DFT results

| Formula | Symmetry | Case | Theory | Remark | Result | measured |
|---|---|---|---|---|---|---|
| hexagonal SiGe | P6̄m2 | - | AM05 | - | lowest optical phonon at the zone centre (negative if imaginary) 69.73 cm⁻¹ | - |
| Ruddlesden-Popper strontium orthotitanate | - | (100)-plane biaxial strain: +1.5%, cell clamped out of plane | r2SCAN | doubtful | lowest optical phonon at the zone centre (negative if imaginary) 55.86 cm⁻¹ | - |
| β′-AgMg | - | +3% uniaxial deformation along [110] | PBE | - | lowest optical phonon at the zone centre (negative if imaginary) 179.7 cm⁻¹ | - |
| WSSe | - | two-dimensional crystal | PET-OMat-S (machine-learned potential) | - | lowest optical phonon at the zone centre (negative if imaginary) 196.2 cm⁻¹ | - |
| 4H-silicon carbide | - | (0001)-plane biaxial strain: +1%, cell clamped out of plane | PBEsol | - | lowest optical phonon at the zone centre (negative if imaginary) 188.8 cm⁻¹; mean electronic relative permittivity 7.259 | unstrained SiC (4H, P63mc): electronic permittivity 6.78 (along c) |
| rhombohedral Al₃ScO₆ | R3 | - | PBEsol | - | lowest optical phonon at the zone centre (negative if imaginary) 241.2 cm⁻¹; mean electronic relative permittivity 3.754; long-wavelength refractive index (mean over directions) 1.938; birefringence (extraordinary less ordinary index) -0.042 | - |
| β-NaFeO2-type magnesium silicon nitride | - | +1.2% (010) biaxial strain | PBEsol | - | lowest optical phonon at the zone centre (negative if imaginary) 207.3 cm⁻¹; mean electronic relative permittivity 4.440 | - |
| orthorhombic Mo₃TaSe₈ | Imm2 | - | GFN1-xTB (tight binding) | - | lowest optical phonon at the zone centre (negative if imaginary) 14.60 cm⁻¹ | - |
| hexagonal lead(II) selenide | P6₃/mmc | - | r2SCAN | - | lowest optical phonon at the zone centre (negative if imaginary) 27.79 cm⁻¹ | - |
| orthorhombic TaCu | Cmcm | - | EAM (force field) | doubtful: it relaxed to a cell whose proportions differ from the given one's by over 8% | lowest optical phonon at the zone centre (negative if imaginary) 68.62 cm⁻¹ | - |
| orthorhombic Ti₂LaKO₆ | Amm2 | - | PBEsol | doubtful | lowest optical phonon at the zone centre (negative if imaginary) 36.72 cm⁻¹ | - |
| Ge5Se2Te3 | R-3m | - | PET-OMat-S (machine-learned potential) | - | lowest optical phonon at the zone centre (negative if imaginary) -102.6 cm⁻¹ | - |